Simulation summary

bare amorphous Al2O3 substrate, surface O atom (bonded to 4 Al; 2.6 Å below the adsorbate-free surface's top heavy atom; one of 2 alike) beside reacted GaMe3 (split into C2H6Ga (on O) and CH3 (on Al)), surface coverage 0.90 nm⁻² by r2SCAN+rVV10 (remark: one small patch, and a learned potential made the glass; other products may be lower) => d_min(O–Al) 1.83 angstrom, d_max(O–Al) 2.10 angstrom